First-principles data

formula	case	method	remark	E_ads before reaction (negative = bound) [eV]	product energy referenced to the separated reactants [eV]
clean GaAs(001)-β2(2×4)	reaction GaCl3(g) → GaCl2* + Cl* (dissociative adsorption) at the two atoms of one dimer (bare As and bare As), the dimer is a top one, 2.55 nm² cell	r2SCAN+rVV10	not checked against measurements	-1.65	-0.82